Simulation summary

Crystal	Space group	System	Functional	Remark	Result
cubic Y2O3	No. 206	(Ge_Y + H_i) complex, charge +2, C1 symmetry, further mode above the host's phonon bands: the 2nd highest of 3, largest on an O with 1 Ge, 3 Y and 4 O as neighbours	r²SCAN	-	harmonic frequency 653 cm⁻¹
α-quartz SiO2(10-10) with 7.6 vicinal OH/nm²	-	O atom (bonded to O and Si of the surface) of adsorbed atomic O, surface coverage 0.76 nm⁻²	r2SCAN ΔSCF on r2SCAN+rVV10 geometries	its lab check passed, but had no case like this; at best metastable, as a reacted form is lower; a bond of the surface opens	ΔBE_initial(O 1s) vs. substrate peak 1.41 eV